First-principles data

DFT (PBEsol) predicts that Ca2Pd2Ag in Immm has an electrical resistivity at 300 K of 7 μΩ-cm.